Computed values

At the PBEsol level, KCoO₂ (space group P4/nmm, #129) (biaxially strained by +2% in the (001) plane) (remark: not the ground state) shows a net magnetic moment μ of 1.00 μB/atom.
According to BEEF-vdW, LuCoC (space group P4₂/mmc, #131) has a net magnetic moment μ of 0.15 μB/atom.